Calculations on chromium rhenium oxide (CrRe$_2$O$_9$) (No. 123) with GGA-PBEsol yield a volume of 13 Å³ per atom.
With PET-OMat-S (machine-learned potential), we obtain for PbSnSTe (R3m) (-1.2% biaxial strain in the (11-20) plane) a volume of 30 Å³ per atom.
With GGA-PBEsol, we obtain for ordered Ga$_{0.5}$Al$_{0.5}$N (No. 156) a volume of 11 Å³ per atom.
With GGA-PBEsol, we obtain for HfTiTaNbN4 (P2/m) a volume of 10 Å³ per atom.